DFT results

compound  symmetry  method  N(EF) [per eV per atom]
Ti2NiRhSb2  R3m  DFT (r2SCAN)  0.61
Ca3Mg7Pt4  C2/m  DFT (r2SCAN)  0.38
Mg6FeGa2  P-62m  DFT (r2SCAN)  0.39
Fe2SiP  Pmc21  DFT (r2SCAN)  0.42
SrCa5Zn6  Cmmm  DFT (r2SCAN)  0.64
YCo3Ga2  P-62m  DFT (r2SCAN)  0.57
Pd12Au3Ga  P4/mmm  DFT (r2SCAN)  1.02
VGa  P21/m  DFT (r2SCAN)  0.14
W8Fe  I4/mmm  DFT (r2SCAN)  0.33
FeTa2S5  Cmcm  r²SCAN+rVV10  0.098
YV2Si2  I4/mmm  DFT (r2SCAN)  0.38
Mg14ZrBi  Amm2  DFT (r2SCAN)  0.43